First-principles data

At the HSE06+D3 level, InGaSeTe (space group P63mc) shows a calculated E_g^dir of 1.327 eV.
At the DFT-HSE06 level, orthorhombic Mg5BeNiO8 (space group Immm) shows a volumetric mass density of 3.853 g/cm^3, a mean NN distance of 1.947 Å, a cell parameter a of 5.647 Å, a b lattice parameter of 5.841 Å, a c lattice constant of 8.288 Å and an average distance from Mg to its 6 nearest neighbors of 2.067 Å.
According to vdW-DF-cx, a (001)-oriented slab of Mg2Sc2Zr (film thickness ~11 Å, plane indexed on the ordered lattice) has an electronic DOS in a window of about ±0.2 eV centered on the Fermi energy of 1.136 states/eV per atom.
According to MACE-MPA-0+D3(BJ) (machine-learned potential), Al2Ga3NP4 (space group C2) has a cell volume per atom of 17.9 Å^3/atom.
According to DFT (LDA), the orthorhombic CdHg2STe2(010) surface (space group Cmc21) (7.7 Å thick) has an electron affinity χ of 4.46 eV.
According to PET-MAD-S 1.6 (machine-learned potential), an isolated sheet of tetragonal Ti3Te2 (space group I4/mmm) (1-layer) (remark: doubtful: it includes the strain energy of another functional's geometry) has a heat of formation of -0.63 eV atom⁻¹.
At the r²SCAN+SOC level, a neutral Zn-on-Hg antisite (Zn_Hg) (next to 3 Se and 1 Te) in rhombohedral HgZnSeTe (space group R3m) (32 atoms per supercell, pure elements as reference) (remark: doubtful: it includes the strain energy of another functional's geometry) shows a defect formation energy of -0.83 eV.
According to optPBE-vdW, the monoclinic Sn5HgSe6(010) surface (space group C2/m) (18.8 Å thick) (remark: doubtful: it includes the strain energy of another functional's geometry) has a surface energy γ of 0.39 J/m^2.
At the r²SCAN+D3(BJ) level, an isolated sheet of monoclinic ordered ZrSe1.5Te0.5 (space group Cc) (1-layer) shows a heat of formation of -1.35 eV atom⁻¹.
At the r²SCAN+rVV10 level, a sheet of SnZrO3 (space group R-3) (3 layers) shows an effective mass of electrons of 1.12 m₀.
According to DFT-r2SCAN, tetragonal W4Cr5 (space group I4/mmm) has a cell parameter a of 8.990 Å, a c lattice constant of 3.015 Å, a volumetric mass density of 13.56 g/cm^3, a mean NN distance of 2.551 Å and a shortest interatomic distance d_min of 2.549 Å.
According to DFT-PBEsol, a neutral vacancy on the Pd sublattice (V_Pd) in orthorhombic Sc4PdGa3 (space group Pmm2) (32 atoms per supercell, pure elements as reference) has a defect formation energy of 2.57 eV.
At the DFT-HSE06 level, a neutral Sb-on-Se antisite (Sb_Se) in monoclinic La4SbP2Se (space group P2/m) (32 atoms per supercell, pure elements as reference) (remark: doubtful: it includes the strain energy of another functional's geometry) shows a defect formation energy of 1.72 eV.
According to DFT-PBEsol, a neutral Sc-on-Sb antisite (Sc_Sb) in hexagonal Sc3C2Sb (space group P63/mmc) (36 atoms per supercell, pure elements as reference) has a defect formation energy of 1.05 eV.
According to r²SCAN+rVV10, monoclinic RhPt2In4 (space group C2/m) has an electronic DOS in a window of about ±0.4 eV centered on the Fermi energy of 0.455 states/eV per atom.
According to optPBE-vdW, a neutral vacancy on the Rh sublattice (V_Rh) in tetragonal TaRh2Ni (space group P4/mmm) (32 atoms per supercell, pure elements as reference) (remark: doubtful: it includes the strain energy of another functional's geometry) has a defect formation energy of 1.95 eV.